Calculated properties

Within r2SCAN+D3(BJ), TiSSe (Cmc2_1) is found to have a lattice parameter a of 3.468 angstrom, a lattice constant b of 5.996 angstrom, a c-axis lattice parameter of 11.97 angstrom, a ρ_calc of 4.242 g cm⁻³, an average nearest-neighbor distance of 2.454 angstrom and a mean bond length at the Ti site for 6-fold coordination of 2.481 angstrom.

Rh4PdGa5 (P4/mmm) was studied in DFT-PBEsol, where its lattice parameter a equals 2.968 angstrom, its c-axis lattice parameter equals 15.58 angstrom, its ρ_calc equals 10.48 g cm⁻³, its average nearest-neighbor distance equals 2.604 angstrom and its shortest interatomic distance equals 2.591 angstrom.

Within DFT-r2SCAN, K substituting for Li in Rb2LiCdF6 (Fm-3m) (1 in 4) is found to have a lattice parameter a of 8.623 angstrom, a doped-site bond distance d_avg, averaged over the 6 nearest neighbours of 2.311 angstrom and a change in average atomic volume of 8.338 %.

Within DFT-r2SCAN, tellurium replacing germanium (TeGe) in chalcopyrite zinc germanium arsenide (substitution level 1/8) is found to have a lattice parameter a of 5.710 angstrom, a c-axis lattice parameter of 11.38 angstrom, a doped-site bond distance d_avg, averaged over the 4 nearest neighbours of 2.779 angstrom and a change in average atomic volume of 2.856 %.